We ran LDA on a (110)-oriented Ir1 Pt1 Rh2 surface (#123) (5.7 Å thick film) and found that its density of states within about 0.2 eV of the Fermi level is 1.492 states/eV per atom. We ran HSEsol+SOC on a (100) film of TaWMo (about 13 Å thick, with Nb for the outermost Mo) and found that its theoretical band gap is 0.00 eV. We ran PBEsol on Bi1 V2 (#139) and found that its volume is 18.0 Å³ per atom. We ran LDA on a (110)-oriented Ba1 Pt2 Y1 surface (#123) (5.0 Å thick film) (remark: doubtful) and found that its density of states within about 0.2 eV of the Fermi level is 0.499 states/eV per atom.